Computed values

* clean Ge(100)-p(2×2) surface with asymmetric dimers, C atom (in C2H6Ga; bonded to 3 H and Ga; one of 2 alike) of reacted GaMe3 (split into C2H6Ga (on Ge) and CH3 (on Ge)), areal coverage of 0.78 per square nanometer: r2SCAN+rVV10 (remark: other products may be lower) C-H bond distance 1.09 angstrom, C-Ga bond distance 1.96 angstrom, height h above the top non-H atom of the adsorbate-free slab 2.5 angstrom
* a-SiO2 with OH coverage of 4.1 nm⁻², C atom (in C4H12NSi; bonded to 3 H and C; one of 2 alike) of the adsorbed product of the step O-H* + SiH2(NEt2)2 → O-SiH2(NEt2)* + HNEt2, areal coverage of 0.69 per square nanometer: r2SCAN+rVV10 (remark: one small patch, and a learned potential made the glass; the surface is metastable, as it has a lower form; the product may have lower forms) C-H bond distance 1.09 angstrom, C–C bond length 1.52 angstrom, height h above the top non-H atom of the adsorbate-free slab -0.2 angstrom
* clean NiSi(010) surface (indexed in Pnma with b as the shortest axis), C atom (bonded to 3 H and C; 3.6 Å above the adsorbate-free surface's top heavy atom) of intact adsorbed AlEt3, areal coverage of 0.89 per square nanometer: r2SCAN+rVV10 (remark: the thin slab distorts; the surface is metastable, as it has a lower form; at best metastable, as a reacted form is lower) C-H bond distance 1.09 angstrom, C–C bond length 1.53 angstrom
* 0.25 ML O(fcc)/Ir(111)-(2×2), C atom (in C4H12NSi; bonded to 3 H and Si; one of 2 alike) of reacted SiMe3(NMe2) (split into C4H12NSi (on Ir and O) and CH3 (on O)), areal coverage of 0.98 per square nanometer: r2SCAN+rVV10 (remark: other products may be lower) C-H bond distance 1.09 angstrom, C-Si bond distance 1.85 angstrom, height h above the top non-H atom of the adsorbate-free slab 2.2 angstrom
* a-InGaZnO4 with OH coverage of 6.9 nm⁻², C atom (bonded to 3 H and N; one of 8 alike) of intact adsorbed Sn(NMe2)4, areal coverage of 0.86 per square nanometer: r2SCAN+rVV10 (remark: one small patch, and a learned potential made the glass; the surface is metastable, as it has a lower form; at best metastable, as a reacted form is lower) C-H bond distance 1.09 angstrom, C-N bond distance 1.48 angstrom, height h above the top non-H atom of the adsorbate-free slab 0.7 angstrom
* clean Si(100)-p(2×2) surface with asymmetric dimers, C atom (in C6H15O3Si; bonded to 3 H and C; one of 3 alike) of reacted Si(OEt)4 (split into C6H15O3Si (on Si) and C2H5O (on Si)), areal coverage of 0.85 per square nanometer: r2SCAN+rVV10 (remark: other products may be lower) C-H bond distance 1.09 angstrom, C–C bond length 1.50 angstrom, height h above the top non-H atom of the adsorbate-free slab 2.0 angstrom
* pristine ruthenium (0001) substrate, C atom (in C10H10ClHf; bonded to H, 2 C and Hf; one of 8 alike) of reacted HfCp2Cl2 (split into C10H10ClHf (on Ru) and Cl (on Ru)), areal coverage of 0.99 per square nanometer: r2SCAN+rVV10 (remark: other products may be lower) C-H bond distance 1.08 angstrom, minimum C–C bond length 1.41 angstrom, largest bond length d(C–C) 1.42 angstrom, C-Hf bond distance 2.51 angstrom, height h above the top non-H atom of the adsorbate-free slab 4.1 angstrom
* clean (-111)-oriented monoclinic HfO2 surface, C atom (in C6H16NSi; bonded to 3 H and C; one of 4 alike) of reacted SiH3(NiPr2) (split into C6H16NSi (on O) and H (on Hf)), areal coverage of 0.76 per square nanometer: r2SCAN+rVV10 (remark: other products may be lower) C-H bond distance 1.09 angstrom, C–C bond length 1.52 angstrom, height h above the top non-H atom of the adsorbate-free slab 2.5 angstrom
* a-Al2O3 with OH coverage of 7.2 nm⁻², C atom (in CHF2; bonded to H and 2 F, and to O of the surface) of reacted CF2 (turned into CH2F2O (with H2O from the slab, with no bond to the surface)), areal coverage of 0.90 per square nanometer: r2SCAN+rVV10 (remark: one small patch, and a learned potential made the glass; the surface is metastable, as it has a lower form; other products may be lower) C-H bond distance 1.09 angstrom, shortest C–F bond 1.35 angstrom, largest bond length d(C–F) 1.37 angstrom, C(adsorbate)-O(surface) bond distance 1.37 angstrom, height h above the top non-H atom of the adsorbate-free slab 0.5 angstrom
* CoSi2(111) (bare, Si-Co-Si termination), C atom (bonded to 3 H and C; one of 6 alike) of intact adsorbed SiH2(NHtBu)2, areal coverage of 0.91 per square nanometer: r2SCAN+rVV10 (remark: at best metastable, as a reacted form is lower) C-H bond distance 1.09 angstrom, C–C bond length 1.52 angstrom, height h above the top non-H atom of the adsorbate-free slab 3.1 angstrom
* bare RuAl(110), C atom (bonded to H, 2 C and Mg; one of 4 alike) of intact adsorbed MgCp2, coverage 1.00 per nm²: r2SCAN+rVV10 (remark: partly dissociated, with a bond stretched by over 18%; at best metastable, as a reacted form is lower) C-H bond distance 1.08 angstrom, minimum C–C bond length 1.39 angstrom, largest bond length d(C–C) 1.43 angstrom, C-Mg bond distance 2.40 angstrom, height h above the top non-H atom of the adsorbate-free slab 3.9 angstrom
* 0.5 ML O(3-fold hollow)/Mo(110)-(2×1), C atom (bonded to 3 H and C) of intact adsorbed BuOH, areal coverage of 0.89 per square nanometer: r2SCAN+rVV10 C-H bond distance 1.09 angstrom, C–C bond length 1.52 angstrom, height h above the top non-H atom of the adsorbate-free slab 3.3 angstrom